Al$_5$ScN$_6$ (P31m), (10-10) surface plane, film thickness 4.8 Å by MACE-MPA-0 (machine-learned potential) -> surface energy 2.12 J/m²
PdPt$_5$Ge$_2$Si (Amm2), (010) surface plane, film thickness 5.7 Å by r2SCAN+D3(BJ) (remark: doubtful: it includes the strain energy of another functional's geometry) -> surface energy 1.85 J/m²